Calculated properties

compound	symmetry	method	density of states within about 0.4 eV of the Fermi level [states/eV per atom]
Ca2 Ge3 Pd4 Si1	P-4m2	GGA-PBEsol	0.459